{"compound": "amorphous Si3N4 with 4.3 NH2 and 4.3 NH per nm², carrying the product of Ru(dmbd)(CO)3 → Ru(dmbd)(CO)2* + CO", "system": "reaction Ru(dmbd)(CO)2* + H2 → RuH(CO)2(dmbd·H)*, 1.16 nm² cell, gas at 10 Pa", "method": "transition-state theory on r2SCAN+rVV10", "remark": "not checked against measurements; a higher saddle may lie on the way; its edge-sharing tetrahedra may be unusually reactive; one patch of a glass that a learned potential made; the product can fall back, so it assumes a further step that takes 1 s; the slab has a lower form", "common logarithm of the net per-site reaction rate in s⁻¹ at 150 °C, competition from other reactions ignored": -13.1, "common logarithm of the net per-site reaction rate in s⁻¹ at 250 °C, competition from other reactions ignored": -12.6, "common logarithm of the net per-site reaction rate in s⁻¹ at 350 °C, competition from other reactions ignored": -12.3, "common logarithm of the net per-site reaction rate in s⁻¹ at 450 °C, competition from other reactions ignored": -12.1}
{"compound": "ZnO", "space_group": "P6_3mc", "system": "Ca substituting for Zn at a prismatic stacking fault (PSF) on (11-20), with a shift of 1/2[1-101], charge 0", "method": "HSE06 on r2SCAN geometries", "remark": "not checked against measurements", "ΔE_seg (site adjacent to the fault plane, nearest position, negative = segregation favored) [eV]": -0.131}
{"compound": "HfF4(100)", "system": "reaction Hf(CH3)4* → Hf vacancy + Hf(CH3)4(g) at a top Hf atom (originally bonded to 6 F), 1.52 nm² cell", "method": "ωB97M-V//r2SCAN+rVV10", "remark": "not checked against measurements", "E_des(etch product) [eV]": 2.42}
{"compound": "B solute at the (21-31) twin boundary in hexagonal close-packed Ru", "system": "one solute atom per 0.93 nm²", "method": "RPBE", "remark": "only its sign in r2SCAN was checked against measurements", "Rice-Wang change in work of separation per solute atom, solute at its most stable site on either fracture surface (negative if embrittling) [eV]": 0.55}
{"compound": "SnF⁻ + Cl dissociation channel of electron attachment to an isolated SnFCl molecule", "method": "CCSD(T)//ωB97X-D3(BJ)", "remark": "not checked against measurements", "thermochemical threshold at 0 K [eV]": 2.90}
{"compound": "clean copper (111) surface", "system": "ordered monolayer of the carboxylic acid C13H26O2 (R-COOH → RCOO* + ½ H2, R = dodecyl), 4.55 molecules per nm², 1 per cell", "method": "r2SCAN+rVV10 on rev-vdW-DF2 geometries", "remark": "this kind of calculation missed its lab check; such changes were mostly too negative", "work function change upon coating [eV]": -1.12}
{"compound": "the gas-phase dissociative ionization e⁻ + PCl2(SMe) → PCl(SMe)⁺ + Cl + 2 e⁻", "method": "r2SCAN-D4//ωB97X-D3(BJ)", "remark": "not checked against measurements", "thermochemical threshold at 0 K [eV]": 10.79}
{"compound": "ordered Hf0.5Zr0.5O2", "space_group": "Pc", "system": "aluminum incorporated on the zirconium sublattice (Al_Zr), polar orthorhombic phase, Hf and Zr in alternate (001) planes, charge -1", "method": "r2SCAN", "remark": "such values missed their lab check, which had only other elements", "initial-state Hf 4f core-level binding energy shift relative to the pristine crystal for an atom 3.2 Å from the defect center [eV]": -0.19, "initial-state Hf 4f core-level binding energy shift relative to the pristine crystal for an atom 3.3 Å from the defect center [eV]": -0.15, "initial-state Hf 4f core-level binding energy shift relative to the pristine crystal for an atom 3.4 Å from the defect center [eV]": -0.16, "initial-state ΔEB(Zr 3d), defective minus perfect crystal, for a single atom 3.5 Å from the defect centre (lower signed value of 2 site types there) [eV]": -0.21, "initial-state ΔEB(Zr 3d) w.r.t. perfect crystal (one atom at r = 3.5 Å from defect center, higher-valued of 2 site types at this r) [eV]": -0.10, "initial-state Hf 4f core-level binding energy shift relative to the pristine crystal for an atom 3.5 Å from the defect center [eV]": -0.18}